Computed values

Calculations on amorphous 62.6Al2O3-27.6HfO2-9.8SrO (mol%) with r²SCAN+rVV10 (remark: a learned potential made the glass) yield a Cahill-Pohl minimum thermal conductivity at 300 K of 1.2 W/mK, a high-temperature minimum thermal conductivity (Cahill model) of 1.5 W/mK, a longitudinal sound velocity of 6.37 km s⁻¹ and a shear-wave velocity V_S of 3.46 km s⁻¹.

Calculations on a-Al0.62Si0.38O1.01N0.454 with a learned potential yield a density ρ of 2.846 g/cm^3, an atom density of 84.599 atoms/nm³ and a mean cation coordination number of 4.188.

Calculations on amorphous 65HfO2-35ZrO2 (mol%) with r²SCAN+rVV10 (remark: a learned potential made the glass; this method failed its lab check; its conductivities tend to be low) yield a thermal conductivity (Allen-Feldman, 300 K) of 0.874 W/mK and an α(300 K) of 0.347 mm²/s.

Calculations on amorphous 68GeO2-32TiO2 (mol%) with r²SCAN+rVV10 (remark: a learned potential made the glass) yield a high-frequency dielectric constant ε_∞ of 3.29 and a static dielectric constant ε_0 of 8.82.